Simulation summary

crystal, space group, method, effective electron mass in the b direction [m₀]
Cu2Fe5(PO4)6, P-1, r2SCAN+U, 39